Simulation summary

formula  space group  system  functional  remark  result  experiment
Cu2Sb2S5  C2/m  -  PBEsol+D3  -  DOS near EF (about ±0.2 eV) 0.572 states/eV per atom  -
MnFeAl2  I-4m2  -  HISS  -  DOS near EF (about ±0.2 eV) 0.292 states/eV per atom; spin polarisation near the Fermi level -18.71 %; largest single-site spin moment (m_max) 3.691 Bohr magnetons  -
Cu3SbS4  Pmn21  I replacing S (I(S)) (site 3 of 3), substituted fraction x = 1/16  DFT (PBEsol)  -  substitution energy 0.39 eV  -
CdI2-type VBr2  P-3m1  sheet, 2 layers  DFT (LDA)  not the ground state  electron affinity 3.85 eV  -
ZrTiGe2O8  P2  Al replacing Ge (Al(Ge)) (site 1 of 2), substituted fraction x = 1/4  hybrid DFT (HSE06)  -  theoretical largest energy gap near the Fermi level 3.930 eV; theoretical HOMO-LUMO gap 0.000 eV; total magnetic moment per cell 1 Bohr magnetons; largest single-site spin moment (m_max) 0.160 Bohr magnetons  -
Y4Sc3InN8  Imm2  Sr replacing Y (Sr(Y)) (site 2 of 4), substituted fraction x = 1/8  hybrid DFT (HSE06)  doubtful  total magnetic moment per cell 0.500 Bohr magnetons; largest single-site spin moment (m_max) 0.087 Bohr magnetons  -
ZnTe  F-43m  -  HISS  -  theoretical largest energy gap near the Fermi level 2.633 eV; theoretical HOMO-LUMO gap 2.633 eV  band gap = 2.2 eV (sphalerite)
chalcopyrite-type ZnSiP2  -  Sb replacing Si (Sb(Si)), substituted fraction x = 1/8  DFT (LDA)  doubtful: it includes the strain energy of another functional's geometry  substitution energy 2.20 eV  -
ordered Sr0.5Ca0.5Ga2  F-43m  -  DFT (PBEsol)  -  DOS near EF (about ±0.4 eV) 0.458 states/eV per atom  -
Ir2Ni (010)  Immm  film thickness 12.9 Å  rev-vdW-DF2  -  DOS near EF (about ±0.2 eV) 1.303 states/eV per atom  -
Sr4Ca3Au2  C2/m  -  BEEF-vdW  -  DOS near EF (about ±0.2 eV) 0.972 states/eV per atom  -
InGaAl3P5  P1  -  hybrid DFT (HSE06)  -  theoretical largest energy gap near the Fermi level 2.062 eV; theoretical HOMO-LUMO gap 2.062 eV  -
CdZn3Se2Te2  Cm  -  r2SCAN+D3(BJ)  -  average volume per atom 26.7 Å³ per atom  -
La2TaNbO8  P2  P replacing O (P(O)) (site 1 of 4), 6.25% P substitution  hybrid DFT (HSE06)  doubtful  theoretical largest energy gap near the Fermi level 1.248 eV  -
Mn6Co5Ga  Cmmm  -  hybrid DFT (HSE06)  doubtful: it includes the strain energy of another functional's geometry  formation energy per atom -0.15 eV per atom  -
1:2 ordered perovskite Ba3CaTa2O9  -  W replacing Ta (W(Ta)), substituted fraction x = 1/6  B1WC  -  theoretical largest energy gap near the Fermi level 3.092 eV; theoretical HOMO-LUMO gap 1.233 eV; total magnetic moment per cell 1 Bohr magnetons; largest single-site spin moment (m_max) 0.646 Bohr magnetons  -
SrBi2O6  P-31m  -  DFT (r2SCAN)  doubtful  theoretical largest energy gap near the Fermi level 2.193 eV  optical gap = 2.0 eV (diffuse reflectance)
FrCuO  Cmcm  -  DFT (r2SCAN)  -  theoretical direct gap Eg,dir 1.057 eV  -
ordered PbSe0.75Te0.25 (100)  Imm2  film thickness 15.5 Å  DFT (PBEsol)  -  theoretical energy band gap 0.34 eV  -
LiScAuAl (110)  F-43m  film thickness 9.0 Å  PET-OMat-S (machine-learned potential)  -  E_surf 1.20 J/m^2  -
Mg2AgInSe4  I-42m  -  optB88-vdW  doubtful  reciprocal of the direction-averaged inverse hole effective mass 0.371 mₑ  -
LaPd9In2  P4/mmm  neutral vacant Pd site (Va(Pd)) (site 1 of 4), 24-atom supercell  r2SCAN+SOC  -  DOS near EF (about ±0.4 eV) 0.590 states/eV per atom  -
Ni3Ag3Al2  Pmm2  -  EAM (force field)  -  average volume per atom 15.1 Å³ per atom  -
Mg2Cd2SeTe3  R3m  neutral native Se interstitial (Se(i)), 32-atom supercell, elemental reference states  DFT (PBEsol)  -  defect formation enthalpy ΔHf 1.00 eV  -
BeHgGeSe4  I-4  Ga replacing Ge (Ga(Ge)), substituted fraction x = 1/5  DFT (PBEsol)  -  theoretical largest energy gap near the Fermi level 0.819 eV; theoretical HOMO-LUMO gap 0.000 eV  -
LaPdGaAl  R3m  Tl replacing Ga (Tl(Ga)), substituted fraction x = 1/8  r2SCAN+SOC  doubtful: it includes the strain energy of another functional's geometry  substitution energy 0.82 eV  -
Ti3Pt2NiAl3  P-62m  -  BLYP  -  formation energy per atom -0.85 eV per atom  -
Ba2Pd6GaAs  R-3m  neutral vacant Pd site (Va(Pd)), 30-atom supercell  DFT (r2SCAN)  -  mean radial shift ⟨Δr⟩ of the defect's first neighbours (negative if inward) 0.050 Å; maximum host-atom displacement 0.240 Å  -
TaWMo2Se8  Cm  neutral Mo on the Se site (Mo(Se)) (site 8 of 8), 24-atom supercell  r2SCAN+rVV10  -  DOS near EF (about ±0.4 eV) 0.101 states/eV per atom  -
NbMn4P2 (001)  P42/mnm  film thickness 7.2 Å  r2SCAN+rVV10  -  DOS near EF (about ±0.4 eV) 1.028 states/eV per atom  -
Ca2Bi2TeSe3Br2  Cm  -  DFT (PBEsol)  -  me* 0.25 mₑ  -
Ti2Nb2CN3  P4mm  O replacing N (O(N)) (site 3 of 3), substituted fraction x = 1/12  DFT (r2SCAN)  -  lattice constant a 3.087 Å; unit-cell edge length c 8.687 Å; average distance from the dopant site to its 6 nearest neighbors 2.300 Å; volumetric strain based on volume per atom 0.486 %  -